DFT results

Crystal  Symmetry  Functional  VB1–VB2 splitting [eV]
AgIrS2  P21/m  r²SCAN  0.21
Sr₂RhH₅  I4mm  r²SCAN  2.06
Ba₄SbAsI₂  P2/m  r2SCAN+rVV10  0.12
C₁₂H₁₈F₄O₆  P2₁2₁2  r2SCAN+rVV10  0.00
Al4As2O9  Pbam  r²SCAN  0.00
C₉H₁₀NO₉Tb  P1̄  r2SCAN+rVV10  0.10
LiBa₂GaSe₄  P2₁/m  r2SCAN+rVV10  0.15
AuIrS2  P2/c  r²SCAN  0.90